Relaxed structures from a DFT study of AlH(CH3)2 adsorbed on Al-terminated RuAl(100) precovered with 2.5 (EtCp) per nm²

They can include metastable forms and reference structures, such as a clean host or a free molecule. Learned potentials proposed many of the starting structures, and made any amorphous part.

A slab (Al73C30H43Ru54), relaxed in rev-vdW-DF2 with the first 72 atoms held:
200
Lattice="12.6974 0 0 0 12.6974 0 0 0 30" pbc="T T F"
Al 0 0 6
Al 4.233 0 6
Al 8.465 0 6
Al 2.116 2.116 6
Al 6.349 2.116 6
Al 10.581 2.116 6
Al 0 4.233 6
Al 4.233 4.233 6
Al 8.465 4.233 6
Al 2.116 6.349 6
Al 6.349 6.349 6
Al 10.581 6.349 6
Al 0 8.465 6
Al 4.233 8.465 6
Al 8.465 8.465 6
Al 2.116 10.581 6
Al 6.349 10.581 6
Al 10.581 10.581 6
Ru 2.116 0 7.496
Ru 6.349 0 7.496
Ru 10.581 0 7.496
Ru 0 2.116 7.496
Ru 4.233 2.116 7.496
Ru 8.465 2.116 7.496
Ru 2.116 4.233 7.496
Ru 6.349 4.233 7.496
Ru 10.581 4.233 7.496
Ru 0 6.349 7.496
Ru 4.233 6.349 7.496
Ru 8.465 6.349 7.496
Ru 2.116 8.465 7.496
Ru 6.349 8.465 7.496
Ru 10.581 8.465 7.496
Ru 0 10.581 7.496
Ru 4.233 10.581 7.496
Ru 8.465 10.581 7.496
Al 0 0 8.993
Al 4.233 0 8.993
Al 8.465 0 8.993
Al 2.116 2.116 8.993
Al 6.349 2.116 8.993
Al 10.581 2.116 8.993
Al 0 4.233 8.993
Al 4.233 4.233 8.993
Al 8.465 4.233 8.993
Al 2.116 6.349 8.993
Al 6.349 6.349 8.993
Al 10.581 6.349 8.993
Al 0 8.465 8.993
Al 4.233 8.465 8.993
Al 8.465 8.465 8.993
Al 2.116 10.581 8.993
Al 6.349 10.581 8.993
Al 10.581 10.581 8.993
Ru 2.116 0 10.489
Ru 6.349 0 10.489
Ru 10.581 0 10.489
Ru 0 2.116 10.489
Ru 4.233 2.116 10.489
Ru 8.465 2.116 10.489
Ru 2.116 4.233 10.489
Ru 6.349 4.233 10.489
Ru 10.581 4.233 10.489
Ru 0 6.349 10.489
Ru 4.233 6.349 10.489
Ru 8.465 6.349 10.489
Ru 2.116 8.465 10.489
Ru 6.349 8.465 10.489
Ru 10.581 8.465 10.489
Ru 0 10.581 10.489
Ru 4.233 10.581 10.489
Ru 8.465 10.581 10.489
Al 4.208 0.015 11.968
Al 8.494 0.004 11.973
Al 2.139 2.112 11.971
Al 6.339 2.139 11.986
Al 10.557 2.102 11.974
Al 4.241 4.222 11.97
Al 8.464 4.235 11.974
Al 0.002 4.255 11.967
Al 2.107 6.348 11.959
Al 10.58 6.329 11.964
Al 6.361 6.351 11.975
Al 0.016 8.467 11.966
Al 4.241 8.475 11.967
Al 8.449 8.462 11.966
Al 6.347 10.55 11.966
Al 2.111 10.581 11.971
Al 10.588 10.598 11.968
Al 12.684 12.674 11.988
Ru 12.692 2.122 13.404
Ru 10.579 8.471 13.438
Ru 6.347 12.685 13.395
Ru 2.114 0.028 13.515
Ru 8.462 2.087 13.518
Ru 2.122 4.204 13.499
Ru 6.33 4.21 13.55
Ru 10.61 4.217 13.537
Ru 4.239 6.335 13.469
Ru 8.452 6.365 13.545
Ru 2.106 8.46 13.538
Ru 4.258 10.603 13.523
Ru 8.459 10.6 13.49
Ru 4.217 2.143 13.561
Ru 0.013 6.317 13.555
Ru 6.386 8.493 13.581
Ru 12.675 10.606 13.559
Ru 10.564 12.668 13.578
Al 8.47 4.21 14.745
Al 2.124 10.61 14.749
Al 2.157 6.312 14.78
Al 6.309 6.351 14.819
Al 10.582 6.383 14.775
Al 4.245 8.451 14.751
Al 12.646 8.457 14.784
Al 4.262 0.033 14.861
Al 10.606 2.087 14.869
Al 4.225 4.269 14.944
Al 8.544 8.508 14.886
Al 10.548 10.519 14.911
Al 0.011 0.074 14.97
Al 6.356 2.04 14.956
Al 2.066 2.119 14.996
Al 0.034 4.165 14.974
Al 6.377 10.643 14.97
Al 8.405 12.689 15.002
C 1.124 2.136 16.838
C 7.439 12.671 16.84
C 0.146 0.914 16.878
C 6.446 1.188 16.857
C 0.193 3.381 16.932
C 6.517 11.418 16.936
C 9.173 8.88 17.135
C 5.117 0.589 17.158
C 11.522 1.497 17.216
H 7.056 4.011 17.156
C 4.232 4.63 17.215
H 10.298 4.594 17.16
H 2.083 5.325 17.197
C 10.204 9.904 17.194
H 0.274 10.72 17.185
C 11.562 2.874 17.308
C 3.14 5.574 17.314
H 8.111 9.079 17.299
H 4.072 10.074 17.304
C 5.179 11.911 17.282
H 4.23 1.169 17.441
C 9.807 7.635 17.375
H 9.991 10.955 17.417
H 10.646 0.904 17.505
H 4.117 3.568 17.456
C 5.436 5.37 17.513
H 9.298 6.675 17.457
C 3.68 6.857 17.536
C 11.191 7.856 17.546
C 11.437 9.25 17.495
H 0.459 0.131 17.589
H 6.73 1.958 17.592
H 0.545 4.186 17.595
C 5.098 6.726 17.633
H 3.111 7.786 17.588
H 6.875 10.615 17.6
H 3.095 11.522 17.627
H 8.121 0.023 17.711
H 1.819 2.103 17.7
C 10.463 3.74 17.847
H 11.943 7.102 17.785
H 0.85 9.168 17.827
C 4.076 11.05 17.825
H 9.518 3.168 17.874
C 6.756 4.775 17.897
H 7.529 5.562 17.878
H 5.793 7.528 17.889
C 0.03 9.907 17.891
C 10.791 4.284 19.247
H 11.707 4.893 19.237
H 5.946 3.351 19.348
C 6.714 4.137 19.296
H 1.149 6.742 19.256
C 12.67 10.472 19.319
C 4.234 10.824 19.337
H 11.868 11.22 19.413
H 1.762 3.507 19.47
H 7.683 3.683 19.548
H 9.972 4.916 19.62
H 5.185 10.323 19.568
H 0.924 10.959 19.584
Al 2.512 6.015 19.747
H 3.417 10.196 19.722
H 4.215 11.783 19.876
H 10.943 3.459 19.959
H 12.479 9.67 20.046
H 3.418 3.612 20.116
C 2.42 4.079 20.142
H 6.476 4.89 20.061
H 3.923 8.099 20.495
H 4.806 6.589 20.794
C 3.807 7.054 20.816
H 2.033 3.941 21.167
H 3.486 7.072 21.872

A slab (Al73C30H43Ru54), relaxed in rev-vdW-DF2 with the first 72 atoms held:
200
Lattice="12.6974 0 0 0 12.6974 0 0 0 30" pbc="T T F"
Al 0 0 6
Al 4.232 0 6
Al 8.465 0 6
Al 2.116 2.116 6
Al 6.349 2.116 6
Al 10.581 2.116 6
Al 0 4.232 6
Al 4.232 4.232 6
Al 8.465 4.232 6
Al 2.116 6.349 6
Al 6.349 6.349 6
Al 10.581 6.349 6
Al 0 8.465 6
Al 4.232 8.465 6
Al 8.465 8.465 6
Al 2.116 10.581 6
Al 6.349 10.581 6
Al 10.581 10.581 6
Ru 2.116 0 7.496
Ru 6.349 0 7.496
Ru 10.581 0 7.496
Ru 0 2.116 7.496
Ru 4.232 2.116 7.496
Ru 8.465 2.116 7.496
Ru 2.116 4.232 7.496
Ru 6.349 4.232 7.496
Ru 10.581 4.232 7.496
Ru 0 6.349 7.496
Ru 4.232 6.349 7.496
Ru 8.465 6.349 7.496
Ru 2.116 8.465 7.496
Ru 6.349 8.465 7.496
Ru 10.581 8.465 7.496
Ru 0 10.581 7.496
Ru 4.232 10.581 7.496
Ru 8.465 10.581 7.496
Al 0 0 8.993
Al 4.232 0 8.993
Al 8.465 0 8.993
Al 2.116 2.116 8.993
Al 6.349 2.116 8.993
Al 10.581 2.116 8.993
Al 0 4.232 8.993
Al 4.232 4.232 8.993
Al 8.465 4.232 8.993
Al 2.116 6.349 8.993
Al 6.349 6.349 8.993
Al 10.581 6.349 8.993
Al 0 8.465 8.993
Al 4.232 8.465 8.993
Al 8.465 8.465 8.993
Al 2.116 10.581 8.993
Al 6.349 10.581 8.993
Al 10.581 10.581 8.993
Ru 2.116 0 10.489
Ru 6.349 0 10.489
Ru 10.581 0 10.489
Ru 0 2.116 10.489
Ru 4.232 2.116 10.489
Ru 8.465 2.116 10.489
Ru 2.116 4.232 10.489
Ru 6.349 4.232 10.489
Ru 10.581 4.232 10.489
Ru 0 6.349 10.489
Ru 4.232 6.349 10.489
Ru 8.465 6.349 10.489
Ru 2.116 8.465 10.489
Ru 6.349 8.465 10.489
Ru 10.581 8.465 10.489
Ru 0 10.581 10.489
Ru 4.232 10.581 10.489
Ru 8.465 10.581 10.489
Al 8.478 0.001 11.968
Al 2.131 2.112 11.964
Al 6.338 2.129 11.971
Al 10.574 2.107 11.967
Al 4.241 4.22 11.957
Al 8.471 4.234 11.965
Al 12.692 4.247 11.963
Al 6.358 6.349 11.964
Al 10.587 6.337 11.962
Al 2.104 6.359 11.959
Al 0.02 8.453 11.969
Al 4.235 8.475 11.975
Al 8.449 8.47 11.963
Al 2.113 10.584 11.969
Al 6.347 10.571 11.963
Al 10.579 10.602 11.964
Al 4.224 12.696 11.965
Al 12.685 12.688 11.967
Ru 10.59 8.481 13.444
Ru 2.116 0.019 13.535
Ru 6.359 0.01 13.471
Ru 0.009 2.13 13.466
Ru 8.467 2.103 13.512
Ru 2.104 4.228 13.49
Ru 10.612 4.241 13.547
Ru 4.24 6.366 13.473
Ru 8.457 6.361 13.533
Ru 2.11 8.467 13.545
Ru 4.234 10.553 13.548
Ru 8.476 10.6 13.522
Ru 12.67 10.579 13.528
Ru 4.215 2.118 13.576
Ru 6.354 4.214 13.557
Ru 0.011 6.321 13.578
Ru 6.355 8.475 13.561
Ru 10.543 12.663 13.592
Al 8.487 4.228 14.748
Al 4.211 4.269 14.745
Al 12.68 0.035 14.764
Al 10.611 2.104 14.764
Al 2.157 6.336 14.776
Al 6.32 6.351 14.805
Al 10.577 6.402 14.778
Al 8.521 8.489 14.801
Al 12.649 8.455 14.829
Al 2.097 10.59 14.758
Al 6.367 10.62 14.781
Al 4.262 12.681 14.768
Al 2.058 2.142 14.896
Al 6.354 2.062 14.866
Al 0.033 4.17 14.942
Al 4.233 8.418 14.931
Al 10.561 10.513 14.941
Al 8.4 0.007 14.951
C 8.026 0.305 17.141
C 1.588 2.707 17.138
C 7.272 1.544 17.2
H 7.712 2.539 17.166
H 2.651 2.944 17.234
C 0.518 3.699 17.186
H 2.06 7.689 17.248
C 4.247 8.177 17.154
C 10.389 10.031 17.197
H 0.199 11.303 17.235
H 5.783 4.139 17.321
H 10.431 4.41 17.265
C 3.092 7.349 17.323
C 9.498 8.893 17.252
H 8.409 8.953 17.331
H 4.228 9.258 17.314
H 9.094 0.281 17.388
H 0.691 4.758 17.41
C 10.274 7.738 17.422
C 11.716 9.531 17.439
C 1.014 1.459 17.478
C 5.388 7.352 17.483
C 11.645 8.124 17.503
H 10.083 11.045 17.465
H 3.845 11.721 17.5
H 1.561 0.519 17.562
C 5.95 1.239 17.551
C 12.03 3.017 17.597
H 7.775 5.615 17.632
H 9.889 6.726 17.551
H 6.411 7.718 17.569
H 1.138 9.853 17.626
C 7.104 11.974 17.558
C 12.329 1.642 17.702
H 5.149 1.963 17.702
H 2.898 5.157 17.724
C 3.521 6.053 17.685
H 7.369 10.93 17.737
C 4.96 6.058 17.774
H 12.472 7.463 17.765
C 0.187 10.377 17.84
C 5.84 12.527 17.772
H 11.618 0.863 17.983
C 10.756 3.678 18.029
H 9.953 2.923 18.101
C 5.792 4.869 18.155
C 4.62 11.82 18.291
C 7.239 5.2 18.504
H 4.901 10.79 18.568
H 7.776 4.297 18.829
H 5.308 4.357 19.004
H 3.622 0.822 19.254
H 11.709 5.159 19.33
H 7.297 5.941 19.316
C 0.13 10.738 19.333
C 10.926 4.389 19.383
H 1.088 6.533 19.373
C 4.003 12.518 19.508
H 11.887 11.256 19.573
H 0.963 11.4 19.608
H 9.989 4.872 19.694
Al 2.635 6.58 19.861
H 2.886 9.181 19.922
H 3.165 11.931 19.912
H 0.187 9.832 19.953
H 11.218 3.67 20.163
H 3.038 4.015 20.213
H 4.449 8.398 20.245
H 4.75 12.636 20.306
C 3.364 8.328 20.431
C 3.249 4.937 20.781
H 4.323 4.946 21.027
H 3.217 8.473 21.515
H 2.707 4.844 21.738

A slab (Al73C30H43Ru54), relaxed in rev-vdW-DF2 with the first 72 atoms held:
200
Lattice="12.6974 0 0 0 12.6974 0 0 0 32.5" pbc="T T F"
Al 0 0 6
Al 4.233 0 6
Al 8.465 0 6
Al 2.116 2.116 6
Al 6.349 2.116 6
Al 10.581 2.116 6
Al 0 4.233 6
Al 4.233 4.233 6
Al 8.465 4.233 6
Al 2.116 6.349 6
Al 6.349 6.349 6
Al 10.581 6.349 6
Al 0 8.465 6
Al 4.233 8.465 6
Al 8.465 8.465 6
Al 2.116 10.581 6
Al 6.349 10.581 6
Al 10.581 10.581 6
Ru 2.116 0 7.496
Ru 6.349 0 7.496
Ru 10.581 0 7.496
Ru 0 2.116 7.496
Ru 4.233 2.116 7.496
Ru 8.465 2.116 7.496
Ru 2.116 4.233 7.496
Ru 6.349 4.233 7.496
Ru 10.581 4.233 7.496
Ru 0 6.349 7.496
Ru 4.233 6.349 7.496
Ru 8.465 6.349 7.496
Ru 2.116 8.465 7.496
Ru 6.349 8.465 7.496
Ru 10.581 8.465 7.496
Ru 0 10.581 7.496
Ru 4.233 10.581 7.496
Ru 8.465 10.581 7.496
Al 0 0 8.993
Al 4.233 0 8.993
Al 8.465 0 8.993
Al 2.116 2.116 8.993
Al 6.349 2.116 8.993
Al 10.581 2.116 8.993
Al 0 4.233 8.993
Al 4.233 4.233 8.993
Al 8.465 4.233 8.993
Al 2.116 6.349 8.993
Al 6.349 6.349 8.993
Al 10.581 6.349 8.993
Al 0 8.465 8.993
Al 4.233 8.465 8.993
Al 8.465 8.465 8.993
Al 2.116 10.581 8.993
Al 6.349 10.581 8.993
Al 10.581 10.581 8.993
Ru 2.116 0 10.489
Ru 6.349 0 10.489
Ru 10.581 0 10.489
Ru 0 2.116 10.489
Ru 4.233 2.116 10.489
Ru 8.465 2.116 10.489
Ru 2.116 4.233 10.489
Ru 6.349 4.233 10.489
Ru 10.581 4.233 10.489
Ru 0 6.349 10.489
Ru 4.233 6.349 10.489
Ru 8.465 6.349 10.489
Ru 2.116 8.465 10.489
Ru 6.349 8.465 10.489
Ru 10.581 8.465 10.489
Ru 0 10.581 10.489
Ru 4.233 10.581 10.489
Ru 8.465 10.581 10.489
Al 8.475 0.011 11.955
Al 2.098 2.129 11.973
Al 6.369 2.122 11.968
Al 10.578 2.086 11.982
Al 0.03 4.228 11.972
Al 8.441 4.236 11.964
Al 4.22 4.253 11.988
Al 2.123 6.334 11.97
Al 6.344 6.35 11.974
Al 10.574 6.38 11.97
Al 8.476 8.447 11.976
Al 4.249 8.463 11.971
Al 12.683 8.473 11.971
Al 2.109 10.598 11.972
Al 6.335 10.578 11.959
Al 10.597 10.577 11.983
Al 0.003 12.687 11.978
Al 4.225 12.673 11.963
Ru 4.229 2.109 13.41
Ru 10.582 4.238 13.393
Ru 2.145 0.014 13.54
Ru 6.329 0.023 13.488
Ru 0.006 2.14 13.509
Ru 8.459 2.128 13.535
Ru 6.346 4.204 13.514
Ru 12.684 6.334 13.483
Ru 8.492 6.352 13.54
Ru 2.11 8.458 13.45
Ru 6.355 8.474 13.537
Ru 8.475 10.565 13.451
Ru 10.581 0.005 13.558
Ru 2.102 4.258 13.577
Ru 4.208 6.319 13.563
Ru 10.61 8.443 13.575
Ru 4.251 10.612 13.568
Ru 12.661 10.557 13.571
Al 6.357 6.322 14.746
Al 8.436 12.684 14.733
Al 0.015 0.019 14.763
Al 4.197 8.468 14.768
Al 2.109 10.548 14.773
Al 6.413 10.618 14.802
Al 2.145 2.144 14.869
Al 10.605 2.179 14.938
Al 8.498 4.227 14.852
Al 2.073 6.406 14.907
Al 0.061 8.414 14.898
Al 8.487 8.497 14.869
Al 10.495 10.573 14.928
Al 4.262 0.068 14.979
Al 6.311 2.115 14.993
Al 4.245 4.151 14.975
Al 12.644 4.244 14.988
Al 10.602 6.27 14.975
C 5.392 2.091 16.841
C 11.7 4.245 16.831
C 4.475 0.835 16.941
C 10.785 2.979 16.869
C 4.393 3.3 16.878
C 10.706 5.453 16.923
C 0.6 8.02 17.139
C 3.081 2.697 17.23
C 9.452 3.482 17.226
H 4.458 6.274 17.182
H 7.989 6.483 17.18
C 1.639 7.003 17.212
H 9.739 8.064 17.249
C 9.207 9.014 17.207
C 9.829 10.319 17.243
H 1.938 12.26 17.221
C 3.149 1.322 17.341
C 9.389 4.857 17.273
H 12.237 7.805 17.291
C 7.819 9.194 17.346
H 9.92 0.388 17.383
H 8.161 0.626 17.391
H 1.427 5.945 17.395
H 7.072 8.404 17.407
C 1.218 9.265 17.422
H 11.156 2.174 17.527
H 8.597 2.845 17.48
H 2.197 3.275 17.521
H 0.702 10.223 17.494
H 10.876 10.485 17.519
C 7.557 10.59 17.474
C 8.79 11.271 17.48
H 4.87 0.009 17.555
H 4.7 4.088 17.585
H 11.024 6.223 17.647
C 2.856 7.658 17.557
C 2.596 9.049 17.626
H 6.081 2.136 17.707
H 12.388 4.245 17.699
H 6.585 11.043 17.68
C 8.981 0.019 17.824
H 7.315 4.966 17.793
C 8.211 5.613 17.823
C 2.065 0.44 17.884
H 1.102 0.983 17.882
H 3.338 9.814 17.862
C 4.145 7 17.954
H 4.939 7.766 18.006
C 9.008 0.259 19.344
H 3.289 5.479 19.269
C 8.447 6.093 19.263
C 4.041 6.281 19.308
H 9.327 6.748 19.332
H 3.32 12.083 19.333
C 2.378 12.649 19.306
H 9.176 1.323 19.568
H 5.005 5.826 19.584
H 7.58 6.663 19.63
H 1.579 11.993 19.68
H 9.812 12.371 19.814
H 8.054 12.654 19.802
H 8.608 5.236 19.935
H 2.478 0.802 19.995
H 3.749 6.982 20.103
H 8.87 9.657 20.384
H 10.464 9.85 21.134
C 9.438 9.497 21.318
H 9.476 8.405 21.464
H 9.619 0.054 22.802
Al 8.561 10.399 22.821
H 7.214 9.774 23.413
C 9.302 12.044 23.586
H 10.208 11.818 24.175
H 8.605 12.567 24.256

A slab (Al73C30H43Ru54), relaxed in rev-vdW-DF2 with the first 72 atoms held:
200
Lattice="12.6974 0 0 0 12.6974 0 0 0 32.5" pbc="T T F"
Al 0 0 6
Al 4.233 0 6
Al 8.465 0 6
Al 2.116 2.116 6
Al 6.349 2.116 6
Al 10.581 2.116 6
Al 0 4.233 6
Al 4.233 4.233 6
Al 8.465 4.233 6
Al 2.116 6.349 6
Al 6.349 6.349 6
Al 10.581 6.349 6
Al 0 8.465 6
Al 4.233 8.465 6
Al 8.465 8.465 6
Al 2.116 10.581 6
Al 6.349 10.581 6
Al 10.581 10.581 6
Ru 2.116 0 7.496
Ru 6.349 0 7.496
Ru 10.581 0 7.496
Ru 0 2.116 7.496
Ru 4.233 2.116 7.496
Ru 8.465 2.116 7.496
Ru 2.116 4.233 7.496
Ru 6.349 4.233 7.496
Ru 10.581 4.233 7.496
Ru 0 6.349 7.496
Ru 4.233 6.349 7.496
Ru 8.465 6.349 7.496
Ru 2.116 8.465 7.496
Ru 6.349 8.465 7.496
Ru 10.581 8.465 7.496
Ru 0 10.581 7.496
Ru 4.233 10.581 7.496
Ru 8.465 10.581 7.496
Al 0 0 8.993
Al 4.233 0 8.993
Al 8.465 0 8.993
Al 2.116 2.116 8.993
Al 6.349 2.116 8.993
Al 10.581 2.116 8.993
Al 0 4.233 8.993
Al 4.233 4.233 8.993
Al 8.465 4.233 8.993
Al 2.116 6.349 8.993
Al 6.349 6.349 8.993
Al 10.581 6.349 8.993
Al 0 8.465 8.993
Al 4.233 8.465 8.993
Al 8.465 8.465 8.993
Al 2.116 10.581 8.993
Al 6.349 10.581 8.993
Al 10.581 10.581 8.993
Ru 2.116 0 10.489
Ru 6.349 0 10.489
Ru 10.581 0 10.489
Ru 0 2.116 10.489
Ru 4.233 2.116 10.489
Ru 8.465 2.116 10.489
Ru 2.116 4.233 10.489
Ru 6.349 4.233 10.489
Ru 10.581 4.233 10.489
Ru 0 6.349 10.489
Ru 4.233 6.349 10.489
Ru 8.465 6.349 10.489
Ru 2.116 8.465 10.489
Ru 6.349 8.465 10.489
Ru 10.581 8.465 10.489
Ru 0 10.581 10.489
Ru 4.233 10.581 10.489
Ru 8.465 10.581 10.489
Al 4.209 0.008 11.969
Al 2.149 2.113 11.971
Al 6.343 2.14 11.982
Al 10.56 2.103 11.961
Al 4.239 4.216 11.962
Al 8.462 4.238 11.972
Al 12.694 4.268 11.958
Al 2.098 6.348 11.962
Al 6.363 6.348 11.967
Al 10.587 6.35 11.976
Al 4.238 8.481 11.957
Al 8.457 8.463 11.979
Al 12.684 8.465 11.979
Al 2.114 10.581 11.967
Al 6.358 10.56 11.972
Al 10.589 10.576 11.98
Al 8.484 12.689 11.975
Al 12.689 12.676 11.981
Ru 6.345 -0.001 13.398
Ru 0.004 2.135 13.386
Ru 4.216 6.348 13.443
Ru 2.115 0.022 13.509
Ru 8.477 2.09 13.511
Ru 2.102 4.224 13.485
Ru 10.611 4.197 13.518
Ru 8.455 6.369 13.548
Ru 2.122 8.449 13.506
Ru 10.544 8.48 13.541
Ru 4.254 10.586 13.534
Ru 8.48 10.579 13.526
Ru 10.565 12.683 13.534
Ru 4.226 2.132 13.565
Ru 6.336 4.204 13.554
Ru 0.033 6.327 13.576
Ru 6.351 8.498 13.551
Ru 12.682 10.607 13.552
Al 2.12 10.595 14.749
Al 8.48 4.209 14.751
Al 4.193 4.282 14.83
Al 10.59 6.323 14.75
Al 6.298 6.354 14.759
Al 4.236 8.422 14.8
Al 0.004 8.474 14.761
Al 4.259 0.02 14.857
Al 0.013 0.073 14.944
Al 10.628 2.071 14.891
Al 0.037 4.175 14.947
Al 2.176 6.323 14.921
Al 6.377 2.038 14.956
Al 2.075 2.121 14.974
Al 8.418 8.492 14.957
Al 10.603 10.603 14.954
Al 6.376 10.658 14.958
Al 8.419 12.687 14.974
C 0.079 0.983 16.788
C 1.147 2.137 16.813
H 10.803 8.162 16.769
H 8.259 8.559 16.756
C 7.508 12.669 16.832
C 6.566 1.213 16.881
C 6.541 11.455 16.908
C 11.453 1.688 17.017
C 0.312 3.421 16.987
H 9.419 10.67 16.97
C 2.543 6.276 17.108
H 3.914 10.322 17.145
C 10.456 10.376 17.193
C 5.242 0.68 17.25
C 11.672 3.037 17.312
H 5.897 3.83 17.338
C 3.421 5.139 17.296
H 1.474 6.254 17.346
C 3.356 7.444 17.331
C 5.23 11.997 17.303
H 10.548 1.181 17.37
H 3.09 4.101 17.381
H 2.969 8.461 17.388
H 4.385 1.301 17.536
H 6.929 2.019 17.539
H 9.662 3.773 17.504
H 0.737 4.27 17.536
C 10.872 8.984 17.493
H 6.889 10.613 17.525
H 0.285 0.23 17.566
C 4.72 5.605 17.557
C 4.676 7.035 17.56
H 1.839 2.008 17.668
H 6.836 5.276 17.698
H 5.529 7.694 17.74
H 8.202 12.678 17.697
H 10.926 4.981 17.824
C 4.102 11.165 17.837
C 5.895 4.753 17.939
H 3.175 11.766 17.863
C 10.659 3.919 17.963
C 11.205 11.187 18.079
H 8.901 5.923 18.222
H 10.988 12.232 18.276
Al 8.984 8.54 18.36
C 11.979 9.085 18.381
H 12.598 8.243 18.701
C 12.167 10.424 18.763
C 8.877 6.688 19.009
H 5.308 9.98 19.226
C 4.403 10.604 19.235
H 1.342 11.379 19.154
H 8.191 10.914 19.265
C 5.884 4.38 19.429
C 10.574 3.583 19.464
H 10.286 2.532 19.607
H 7.949 6.547 19.587
H 3.568 9.983 19.592
H 4.984 3.796 19.674
H 6.767 3.775 19.687
H 9.715 6.488 19.699
C 8.391 9.906 19.653
C 0.497 10.949 19.725
H 11.548 3.736 19.953
H 9.83 4.219 19.962
H 4.564 11.418 19.957
H 12.305 0.208 20.127
H 5.886 5.278 20.063
H 7.499 9.571 20.208
H 0.917 10.108 20.3
H 9.203 10.005 20.397
C 12.658 12.021 20.679
H 11.814 11.636 21.272
H 0.745 12.356 21.373

A slab (Al72C28H36Ru54), relaxed in rev-vdW-DF2 with the first 72 atoms held:
190
Lattice="12.6974 0 0 0 12.6974 0 0 0 30" pbc="T T F"
Al 0 0 6
Al 4.233 0 6
Al 8.465 0 6
Al 2.116 2.116 6
Al 6.349 2.116 6
Al 10.581 2.116 6
Al 0 4.233 6
Al 4.233 4.233 6
Al 8.465 4.233 6
Al 2.116 6.349 6
Al 6.349 6.349 6
Al 10.581 6.349 6
Al 0 8.465 6
Al 4.233 8.465 6
Al 8.465 8.465 6
Al 2.116 10.581 6
Al 6.349 10.581 6
Al 10.581 10.581 6
Ru 2.116 0 7.496
Ru 6.349 0 7.496
Ru 10.581 0 7.496
Ru 0 2.116 7.496
Ru 4.233 2.116 7.496
Ru 8.465 2.116 7.496
Ru 2.116 4.233 7.496
Ru 6.349 4.233 7.496
Ru 10.581 4.233 7.496
Ru 0 6.349 7.496
Ru 4.233 6.349 7.496
Ru 8.465 6.349 7.496
Ru 2.116 8.465 7.496
Ru 6.349 8.465 7.496
Ru 10.581 8.465 7.496
Ru 0 10.581 7.496
Ru 4.233 10.581 7.496
Ru 8.465 10.581 7.496
Al 0 0 8.993
Al 4.233 0 8.993
Al 8.465 0 8.993
Al 2.116 2.116 8.993
Al 6.349 2.116 8.993
Al 10.581 2.116 8.993
Al 0 4.233 8.993
Al 4.233 4.233 8.993
Al 8.465 4.233 8.993
Al 2.116 6.349 8.993
Al 6.349 6.349 8.993
Al 10.581 6.349 8.993
Al 0 8.465 8.993
Al 4.233 8.465 8.993
Al 8.465 8.465 8.993
Al 2.116 10.581 8.993
Al 6.349 10.581 8.993
Al 10.581 10.581 8.993
Ru 2.116 0 10.489
Ru 6.349 0 10.489
Ru 10.581 0 10.489
Ru 0 2.116 10.489
Ru 4.233 2.116 10.489
Ru 8.465 2.116 10.489
Ru 2.116 4.233 10.489
Ru 6.349 4.233 10.489
Ru 10.581 4.233 10.489
Ru 0 6.349 10.489
Ru 4.233 6.349 10.489
Ru 8.465 6.349 10.489
Ru 2.116 8.465 10.489
Ru 6.349 8.465 10.489
Ru 10.581 8.465 10.489
Ru 0 10.581 10.489
Ru 4.233 10.581 10.489
Ru 8.465 10.581 10.489
Al 0.021 0.003 11.959
Al 8.447 0.004 11.96
Al 2.105 2.119 11.972
Al 6.36 2.108 11.975
Al 10.57 2.135 11.964
Al 0.008 4.23 11.967
Al 4.227 4.243 11.966
Al 8.469 4.228 11.962
Al 2.129 6.335 11.965
Al 6.337 6.349 11.965
Al 10.589 6.35 11.965
Al 4.242 8.457 11.966
Al 8.477 8.465 11.972
Al 12.674 8.469 11.968
Al 2.123 10.592 11.959
Al 6.343 10.591 11.967
Al 10.582 10.566 11.951
Al 4.229 12.69 11.969
Ru 10.595 0.026 13.44
Ru 4.248 2.12 13.474
Ru 12.68 2.098 13.536
Ru 6.343 4.23 13.507
Ru 10.582 4.202 13.54
Ru 0.022 6.372 13.515
Ru 8.467 6.37 13.502
Ru 2.098 8.45 13.464
Ru 6.371 8.463 13.517
Ru 0.003 10.586 13.508
Ru 4.234 10.59 13.543
Ru 8.464 10.565 13.504
Ru 6.356 0.008 13.573
Ru 8.443 2.115 13.557
Ru 2.135 4.265 13.567
Ru 4.224 6.322 13.583
Ru 10.58 8.473 13.576
Ru 2.086 12.682 13.579
Al 2.138 2.127 14.749
Al 0.009 4.238 14.743
Al 10.591 6.333 14.739
Al 4.227 8.462 14.747
Al 10.58 10.634 14.74
Al 4.217 0.041 14.789
Al 8.451 4.251 14.755
Al 6.363 6.365 14.794
Al 2.108 10.519 14.793
Al 6.364 10.554 14.806
Al 8.519 12.676 14.768
Al 6.305 2.129 14.945
Al 10.553 2.063 14.909
Al 4.256 4.166 14.879
Al 2.108 6.42 14.919
Al 0.018 8.496 14.891
Al 12.63 12.678 14.886
Al 8.452 8.469 14.972
C 8.442 8.483 17.129
C 5.962 2.424 17.171
C 5.086 3.584 17.181
H 5.432 4.614 17.157
H 11.241 6.706 17.232
H 9.531 8.557 17.233
H 6.406 12.303 17.235
C 9.705 0.347 17.34
C 10.412 1.6 17.269
H 1.123 2.002 17.263
H 12.605 3.285 17.287
H 12.443 5.407 17.323
C 1.973 7.095 17.345
C 0.413 8.783 17.281
C 1.725 9.379 17.327
H 8.621 0.241 17.428
C 11.802 1.31 17.395
H 7.033 2.5 17.391
C 0.574 7.378 17.387
C 2.664 8.349 17.377
H 3.746 8.479 17.431
H 1.938 10.448 17.414
H 7.854 10.648 17.362
C 10.645 12.014 17.4
C 11.957 12.596 17.371
H 9.974 2.579 17.482
C 3.792 3.149 17.509
H 12.172 9.309 17.465
C 7.576 9.599 17.457
H 10.417 10.952 17.512
C 5.159 1.305 17.588
H 2.911 3.784 17.603
H 2.41 6.129 17.612
H 8.14 6.292 17.595
C 7.731 7.304 17.585
H 0.188 12.071 17.605
C 3.836 1.743 17.722
C 0.167 2.303 17.727
C 12.189 6.405 17.724
H 2.998 1.106 18.006
H 4.648 6.535 18.026
C 6.388 9.103 17.98
H 4.845 11.923 17.97
C 5.673 12.655 17.985
C 6.484 7.674 18.082
H 5.536 9.704 18.297
C 5.479 6.755 18.72
H 5.969 5.788 18.917
C 0.36 2.463 19.242
C 11.944 6.303 19.237
H 7.164 0.677 19.415
C 6.322 12.666 19.378
H 1.143 3.205 19.461
H 11.147 5.575 19.452
H 11.642 7.276 19.649
H 6.703 11.669 19.642
H 0.655 1.508 19.701
H 12.124 2.793 19.722
H 0.16 5.983 19.759
H 4.338 8.233 19.864
C 4.896 7.299 20.027
H 5.593 0.278 20.141
H 4.2 6.574 20.474
H 5.695 7.506 20.755
